First-principles data

formula	symmetry	system	functional	result
Co₃Ir₄ intermetallic	P6₃/m, hexagonal	-	r2SCAN	enthalpy of formation 0.0 eV atom⁻¹
yttrium indium selenide YInSe₃	Cmc2₁, orthorhombic	start: r²SCAN	G₀W₀@r2SCAN	minimum over k of Ec(k) − Ev(k) in r2SCAN-based G0W0 2.73 eV; energy of the minimum direct gap above Eg in r²SCAN-based G₀W₀ 0.00 eV
LuIr4B4	P42/n	-	r2SCAN	theoretical density 14.46 g/cm³; signed distance to the hull of all other phases (positive above) 2 meV/atom; cohesive energy 6.98 eV atom⁻¹; DOS at the Fermi level 0.23 per eV per atom
tungsten molybdenum oxide WMoO₆	P-6, hexagonal	-	r2SCAN+U	shear modulus 31 GPa; elastic modulus (E) 75 GPa
BiTh2O2	I4/mmm	(103) surface	r2SCAN	surface energy γ 0.9 J/m2
IrOsSbTeS₂	Pca2₁, orthorhombic	nonmagnetic calculation	r2SCAN+rVV10	calculated VBM–CBM gap 0.5 eV
1T-vanadium(IV) selenide	-	nonmagnetic calculation	r2SCAN+rVV10	theoretical density 5.81 g/cm³; cohesive energy 4.24 eV atom⁻¹; DOS at the Fermi level 0.872 per eV per atom
manganese uranium nitride MnU₂N₃	Immm, orthorhombic	-	r2SCAN	enthalpy of formation -1.4 eV atom⁻¹